Simulation summary

Experimentally, YCu3S3 (trigonal, P-3) has a density of 4.9 g/cm³ (X-ray). DFT-PBEsol predicts that YCu3S3 (R-3, No. 148) has a density of 5.294 g/cm³, a mean distance to the nearest neighbour of 2.351 Å, a lattice constant a of 6.583 Å, a lattice constant c of 18.84 Å and a mean distance from the S site to its 4 nearest neighbours of 2.331 Å.